r2SCAN+U shifted to the HSE06 gap gives rhombohedral CaNi(SeO₄)₂ [R3̄, no. 148] a refractive index at 589 nm (across c) of 1.89 and a refractive index at 589 nm (along c) of 1.83.
r2SCAN shifted to the HSE06 gap predicts that CuIn2PS2 [I-4m2] has a refractive index at 589 nm (across c) of 2.98 and a refractive index at 589 nm (along c) of 3.03.
r2SCAN shifted to the HSE06 gap predicts that tetragonal BaAg₂GeS₄ [I4̄2m, no. 121] has a refractive index at 589 nm (across c) of 2.63 and a refractive index at 589 nm (along c) of 2.41.
r2SCAN+rVV10 shifted to the HSE06 gap predicts that RbNpI4 [P-1] has a refractive index at 589 nm (at 16° from c) of 1.91, a refractive index at 589 nm (at 24° from b) of 2.00 and a refractive index at 589 nm (at 24° from a) of 2.07.
r2SCAN+rVV10 shifted to the HSE06 gap predicts that triclinic C₁₄H₁₅Cl₂NS [P1̄, no. 2] has a refractive index at 589 nm (at 50° from a) of 1.66, a refractive index at 589 nm (at 51° from b) of 1.84 and a refractive index at 589 nm (at 36° from c) of 1.91.
r2SCAN shifted to the HSE06 gap predicts that monoclinic cesium thallium tin oxide (CsTlSnO₃) [C2/c, no. 15] has a refractive index at 589 nm (perpendicular to the bc plane) of 1.95, a refractive index at 589 nm (along b) of 2.07 and a refractive index at 589 nm (along c) of 2.14.
r2SCAN+rVV10 shifted to the HSE06 gap predicts that triclinic C₁₇H₁₂ClNO₂ [P1̄, no. 2] has a refractive index at 589 nm (at 34° from a) of 1.55, a refractive index at 589 nm (at 33° from b) of 2.29 and a refractive index at 589 nm (at 38° from c) of 2.79.
r2SCAN shifted to the HSE06 gap gives Li2U3O7(PO4)2 [I41/amd] a refractive index at 589 nm (across c) of 1.75 and a refractive index at 589 nm (along c) of 1.87.
r2SCAN shifted to the HSE06 gap predicts that orthorhombic terbium osmium oxide (Tb₃OsO₇) [Cmcm, no. 63] has a refractive index at 589 nm (along a) of 2.24, a refractive index at 589 nm (along b) of 2.29 and a refractive index at 589 nm (along c) of 2.48.
r2SCAN+rVV10 shifted to the HSE06 gap gives triclinic C₁₀H₁₅NO₂ [P1̄, no. 2] a refractive index at 589 nm (at 26° from b) of 1.57, a refractive index at 589 nm (at 23° from c) of 1.75 and a refractive index at 589 nm (at 27° from a) of 1.91.
r2SCAN shifted to the HSE06 gap gives orthorhombic Cu₂VO₄(OH) [P2₁2₁2₁, no. 19] a refractive index at 589 nm (along a) of 2.09, a refractive index at 589 nm (along b) of 2.24 and a refractive index at 589 nm (along c) of 2.16.
r2SCAN+rVV10 shifted to the HSE06 gap gives Sr3Se2I2 [C2/m] a refractive index at 589 nm (at 42° from c) of 2.06, a refractive index at 589 nm (at 34° from a) of 2.08 and a refractive index at 589 nm (along b) of 2.08.
r2SCAN shifted to the HSE06 gap predicts that monoclinic Nb₂RhIrSn₂ intermetallic [Pm, no. 6] has a refractive index at 589 nm (at 20° from c) of 6.06, a refractive index at 589 nm (along b) of 6.07 and a refractive index at 589 nm (at 30° from a) of 6.08.
r2SCAN+rVV10 shifted to the HSE06 gap predicts that triclinic C₁₄H₁₈F₄I₂N₂S₂ [P1̄, no. 2] has a refractive index at 589 nm (at 42° from a) of 1.68, a refractive index at 589 nm (at 43° from b) of 1.80 and a refractive index at 589 nm (at 48° from c) of 2.05.
r2SCAN+rVV10 shifted to the HSE06 gap predicts that monoclinic LaS₂Br₂ [C2/m, no. 12] has a refractive index at 589 nm (along b) of 2.02, a refractive index at 589 nm (at 32° from c) of 2.11 and a refractive index at 589 nm (at 54° from a) of 2.22.
r2SCAN+U shifted to the HSE06 gap gives monoclinic Li₂V(CO₃)(PO₄) [P2₁, no. 4] a refractive index at 589 nm (at 35° from a) of 1.64, a refractive index at 589 nm (along b) of 1.65 and a refractive index at 589 nm (at 29° from c) of 1.76.
r2SCAN+rVV10 shifted to the HSE06 gap predicts that monoclinic In₂Te₂S [C2/m, no. 12] has a refractive index at 589 nm (perpendicular to the bc plane) of 2.89, a refractive index at 589 nm (along c) of 2.96 and a refractive index at 589 nm (along b) of 3.14.
r2SCAN shifted to the HSE06 gap with spin–orbit coupling predicts that Cs2LiInBi2 [Ibam] has a refractive index at 589 nm (along a) of 2.94, a refractive index at 589 nm (along b) of 3.06 and a refractive index at 589 nm (along c) of 3.14.
r2SCAN shifted to the HSE06 gap gives monoclinic terbium tungsten nitride (TbWN₃) [P2₁/m, no. 11] a refractive index at 589 nm (at 46° from a) of 2.62, a refractive index at 589 nm (along b) of 2.64 and a refractive index at 589 nm (at 26° from c) of 2.80.
r2SCAN+U shifted to the HSE06 gap predicts that K2WF6 [C2/m] has a refractive index at 589 nm (at 27° from c) of 1.54, a refractive index at 589 nm (at 28° from a) of 1.57 and a refractive index at 589 nm (at 4° from b) of 1.57.
r2SCAN+rVV10 shifted to the HSE06 gap gives monoclinic C₉H₆O₃W [P2₁/m, no. 11] a refractive index at 589 nm (along b) of 2.07, a refractive index at 589 nm (at 27° from a) of 2.10 and a refractive index at 589 nm (at 17° from c) of 2.29.
r2SCAN+U shifted to the HSE06 gap predicts that trigonal cesium uranium fluoride (Cs₂UF₆) [P3̄m1, no. 164] has a refractive index at 589 nm (across c) of 1.55 and a refractive index at 589 nm (along c) of 1.52.
r2SCAN+U shifted to the HSE06 gap predicts that rhombohedral nickel manganese chromium oxide (NiMnCr₂O₆) [R3, no. 146] has a refractive index at 589 nm (across c) of 2.61 and a refractive index at 589 nm (along c) of 2.63.
r2SCAN+U shifted to the HSE06 gap gives orthorhombic TmVO₃ a refractive index at 589 nm (along a) of 2.22, a refractive index at 589 nm (along b) of 2.16 and a refractive index at 589 nm (along c) of 2.14.